Task: estimate the DFT (r2SCAN) result for MnCo3Pd (Imm2) (-2.4% biaxial strain in the (010) plane).
Answer: density of states within about 0.2 eV of the Fermi energy 0.764 states/eV per atom, spin polarization around the Fermi energy -57.00 % and highest spin moment of any atom 3.246 Bohr magnetons

Task: estimate the HSE06+D3(BJ) result for Ti2PtTe6 (C2/m) (at 6 GPa) (remark: doubtful: this method may have relaxed the cell to another structure than the given one).
Answer: average volume per atom 22.1 Å3/atom

Task: estimate the mBEEF result for Fr2AgF6 (Fm-3m, no. 225).
Answer: calculated bandgap 0.00 eV

Task: estimate the MS2 result for ordered TaMo0.5W0.5Co4 (P-4m2, no. 115) (remark: doubtful: it includes the strain energy of another functional's geometry).
Answer: formation energy -0.06 eV per atom